Calculated properties

## a-InGaZnO4 at a low density of 5.24 g/cm³, In atom (bonded to 5 O; 3.09 Å from the defect) at interstitial H (charge -1; as a hydroxyl; nearest metals In at 2.5 Å, In at 2.7 Å, Zn at 2.8 Å, In at 2.8 Å and In at 3.1 Å)
HSE06 on r²SCAN geometries results
remark: such values missed their lab check, which had only other elements; a learned potential made the glass; metals trap two of the electrons, and in HSE06 such forms are almost never as stable as charge +1; includes a lasting rearrangement of the glass
quadrupole coupling C_Q of ¹¹⁵In: 227 MHz